amorphous Ga-Zn-O with Ga:Zn = 5:1, O atom (bonded to 2 Ga and 1 Zn; 2.78 Å from the defect) at an O vacancy (charge 0; the missing O was bonded to 3 Ga; nearest metals Ga at 1.6 Å, Ga at 1.7 Å, Ga at 2.1 Å, Zn at 2.8 Å and Ga at 3.0 Å)
functional: r2SCAN
remark: such values missed their lab check; a learned potential made the glass
quadrupole coupling C_Q of ¹⁷O: -6.35 MHz
field-gradient asymmetry η: 0.41

otherwise unpassivated Ge(001)-(2×1), reaction Al(CH3)2* → AlCH3* + CH3* (decomposition of an adsorbed fragment; the group's CH3 moves to a surface Ge atom that is three or more bonds from its site, and its Al atom bonds to a surface Ge atom that is bonded to its site) at neighbouring atoms of two dimers in one row (Ge-Al(CH3)2 and Ge-CH3), 2.56 nm² simulation cell
functional: RPBE//r2SCAN+rVV10
remark: not checked against measurements; the initial surface has a lower form; the surface rearranged as it relaxed
reaction energy (to the product, at the best site found): -0.20 eV

tantalum disilicide (space group P6222), freestanding 0.22 nm (0001) film, 1 monolayer, 300 K, transport along [11-20]
functional: PBEsol on rescaled r2SCAN geometries
remark: not checked against measurements; the relaxation wasn't fully converged
ballistic conductance per width: 6.09 G₀/nm
ballistic conductance per cross-sectional area: 2.16 ×10¹⁵ S/m²
ratio to the bulk's ballistic conductance per area: 5.79
ratio to the bulk's conductivity (at the same constant relaxation time): 9.69
share of the ballistic conductance in the majority spin channel: 54 %

nickel monosilicide (space group Pnma), Cr_i center
functional: optB86b-vdW on r2SCAN geometries
remark: not checked against measurements; it pushes an atom of Ni off its site
solution energy (against bulk Cr): 1.80 eV

one HF molecule on defect-free suspended single-layer InSe, at the equilibrium physisorption geometry
functional: r2SCAN+rVV10
distance of its centre of mass from the sheet's mid-plane: 5.26 Å
angle between the line from the molecule's F to its H and the normal that points away from the sheet: 129 degrees
Bader charge of the molecule: -0.05 e
shortest distance from the molecule's H to the sheet's Se: 2.37 Å
F-H bond length in the molecule: 0.940 Å
largest displacement of an atom of the sheet: 0.07 Å

amorphous InGaZnO4, Zn atom (neighbours O at 1.93, 1.96, 1.99 and 2.04 Å; nearest metal Ga at 2.97 Å; 2.04 Å from the defect) at an O vacancy (charge +2; the missing O was bonded to 1 In and 2 Zn; nearest metals Zn at 2.0 Å, In at 2.2 Å, Zn at 2.4 Å, Ga at 2.7 Å and Ga at 2.7 Å)
functional: HSE06 on r2SCAN geometries
remark: such values missed their lab check; a learned potential made the glass
quadrupole coupling C_Q of ⁶⁷Zn: 23.6 MHz
field-gradient asymmetry η: 0.44

amorphous In-Zn-O with In:Zn = 1:5, O atom (bonded to 1 In and 3 Zn; 3.94 Å from the defect) at an O vacancy (charge +2; the missing O was bonded to 2 In and 2 Zn; nearest metals Zn at 2.3 Å, Zn at 2.4 Å, In at 2.4 Å, In at 2.7 Å and Zn at 2.9 Å)
functional: r2SCAN
remark: not checked against measurements; a learned potential made the glass; without the cell's charged background, about 0.2 eV higher per unit of positive charge; with the core hole its sign may differ
initial-state O 1s binding-energy shift (relative to its element's mean in the defect-free film): 0.10 eV
initial-state O 1s binding-energy shift (relative to the same atom without the defect): 0.03 eV

wet-etch step in which HF and H3O⁺ in water jointly break the Hf-O bond of the HfO2 cluster model HfF3-OHf(OH)3, microsolvated by 3 additional H2O, c(preassociated etchant) = 1 mol/L, entering ligand first adds to the metal center
functional: LC-ωPBE-D3(BJ)/SMD//B3LYP-D4
remark: this method missed its lab check; the metal has fewer neighbors than in many solids, so may react far more easily than its film; the metal may hold too few waters; ωB97M-V's barriers on metals are below measured ones; forms with a further bridge, which can be much lower, were left out
Gibbs energy barrier at 25 °C (largest rise from the reactants or any minimum reached first): 48.1 kJ/mol
log10 of the Eyring rate per bond in s⁻¹ (25 °C, 1 mol/L of preassociated etchant): 4.4

the aqueous conversion of [TiO(C2H4O2)(OH)2]²⁻ (distorted square pyramidal, singlet, ligand bound by 2 alcohol O) to [TiO(C2H5O2)(OH)3]²⁻ (square pyramidal, singlet, ligand bound by 1 alcohol O, protonated at alcohol O), balanced by liquid water; ligand, in any protonation state: ethylene glycol
functional: PBE0-D3(BJ)/SMD//B3LYP-D4 with no outer waters
remark: not checked against measurements
standard Gibbs energy change at 25 °C: 10.7 kJ/mol

alpha-quartz silicon dioxide, Na_i–Al_Si complex, charge +1, spin 1/2, about C1 symmetry, nucleus: Al with 4 O at 1.68 to 1.81 Å, part of the defect, 1.81 Å from the atom with the most spin
functional: DD-PBE0 on HSE06 geometries
remark: HSE06, which gave the structure, may spread the hole too far
quadrupole coupling eQVzz/h of ²⁷Al: 14.0 MHz
net spin on the atom (in its Voronoi cell): -0.013 electrons

AlN(10-10) with one NH2 on each surface Al atom and one H on each surface N atom, N atom (in C6H18N3Sn; bonded to 2 C and Sn; one of 2 alike) of the adsorbed product of the step N-H* + Sn(NMe2)4 → N-Sn(NMe2)3* + HNMe2, coverage = 1.08/nm2
functional: r2SCAN on r2SCAN+rVV10 geometries
remark: the product may have lower forms
Bader charge of N (ground state): -1.27 e
Bader charge of N (with the core hole, counting its charge): -1.20 e
adsorbate's gain of Bader electrons with the core hole (which overstates the charge transfer): 0.17
range of the initial-state N 1s shifts over the like atoms (highest less lowest): 0.27 eV

Ru(0001), with a quarter layer of O in hcp hollows (2×2), band of the C-H stretch of CH3 bonded to N (the higher in wavenumber of 2 such; one mode per cell) at the reacting site after the step SiMe3(NMe2) → SiMe3* + NMe2*, 1.0 nm² cell
functional: PBEsol
remark: the product may have lower forms
mean length of the stretching bonds: 1.111 Å